Calculated properties

Within LAK on r²SCAN geometries, an O atom (bonded to 2 In and 2 Zn; 1.81 Å from the defect) at interstitial H (charge +1; as a hydroxyl; nearest metals Zn at 2.3 Å, Zn at 2.5 Å, In at 2.5 Å, In at 2.6 Å and In at 2.8 Å) in amorphous InGaZnO₄ (a-InGaZnO₄) (remark: such values missed their lab check; a learned potential made the glass) is found to have a quadrupole coupling C_Q of ¹⁷O of -3.23 MHz.